{"compound": "amorphous gallium-zinc oxide (1:5 Ga:Zn)", "system": "Zn atom (bonded to 4 O; 3.46 Å from the defect) at an O vacancy (charge 0; the missing O was bonded to 1 Ga and 3 Zn; nearest metals Zn at 1.4 Å, Zn at 1.8 Å, Zn at 1.9 Å, Ga at 3.0 Å and Zn at 3.4 Å)", "method": "HSE06 on r2SCAN geometries", "remark": "such values missed their lab check; a learned potential made the glass; includes a lasting rearrangement of the glass", "nuclear quadrupole coupling constant C_Q of ⁶⁷Zn [MHz]": 21.1}